## RbPbF₃ (rubidium lead fluoride) (R3c)
DFT-r2SCAN results
mean atomic volume: 21 A^3/atom

## TlHg₃Cd₃SnSb₃Se₁₂ (R3)
r2SCAN+rVV10 results
mean atomic volume: 30 A^3/atom